r2SCAN+rVV10 run on NiAu2(NH3)2(CN)4 (space group C2/c) finished: number of electrons in occupied 3d states per Ni atom = 8.2, DOS-weighted average of E − E_VBM over occupied Ni 3d states = -2.30 eV, number of electrons in occupied 5d states per Au atom = 9.5, DOS-weighted average of E − E_VBM over occupied Au 5d states = -3.75 eV, number of electrons in occupied 2p states per C atom = 2.6, DOS-weighted average of E − E_VBM over occupied C 2p states = -4.88 eV
r2SCAN+rVV10 run on magnesium indium telluride (MgIn2Te4) (space group I-42m) finished: main component Vzz of the EFG tensor at Mg = 0.20 ×10²¹ V/m², magnesium electric field gradient (EFG) asymmetry parameter = 0.00, abs(CQ) for Mg = 0.965 MHz, highest NQR transition frequency for Mg = 0.289 MHz, main component Vzz of the EFG tensor at In = -1.03 ×10²¹ V/m², indium electric field gradient (EFG) asymmetry parameter = 0.00
DFT (r2SCAN) run on BaPt2Ga intermetallic (space group P63/mmc) finished: number of electrons in occupied 4p states per Ga atom = 2.4, EF-referenced center of mass of the occupied Ga 4p partial DOS = -3.40 eV
DFT (r2SCAN) run on rubidium lanthanum platinum oxide (RbLaPtO3) (space group C2/m) finished: number of electrons in occupied 4p states per Rb atom = 5.9, DOS-weighted average of E − E_VBM over occupied Rb 4p states = -11.17 eV, number of electrons in occupied 5d states per La atom = 1.2, DOS-weighted average of E − E_VBM over occupied La 5d states = -3.84 eV, number of electrons in occupied 4f states per La atom = 0.2, DOS-weighted average of E − E_VBM over occupied La 4f states = -2.67 eV
DFT (r2SCAN) run on Ti8Ta2Rh intermetallic (space group C2/m) finished: ΔEf = -0.14 eV/atom
r2SCAN+rVV10 run on NaCePo2 (space group R-3m) finished: number of electrons in occupied 5d states per Ce atom = 1.8, DOS-weighted average of E − E_VBM over occupied Ce 5d states = -2.31 eV, number of electrons in occupied 4f states per Ce atom = 1.2, DOS-weighted average of E − E_VBM over occupied Ce 4f states = -0.12 eV, number of electrons in occupied 6p states per Po atom = 4.7, DOS-weighted average of E − E_VBM over occupied Po 6p states = -1.90 eV
r2SCAN+rVV10 run on La2SbN (space group Pnma) finished: electron effective mass along b = 0.16 m0, electron effective mass along a = 1.1 m0, electron effective mass along c = 6.2 m0
DFT (r2SCAN) run on YbFeOSe (space group P63mc) finished: effective mass of electrons in the (001) plane = 4.5 m0, electron effective mass along c = 2.1 m0